First-principles data

GGA-PBEsol run on W in Im-3m, #229, Bi_W at a ⟨100⟩-type edge dislocation, Burgers vector ⟨100⟩, line along ⟨011⟩, glide plane (011), one defect per 8.9 Å of line finished: dNN(Bi) in the bulk = 2.81 angstrom, Löwdin charge of Bi in the bulk = 0.06 e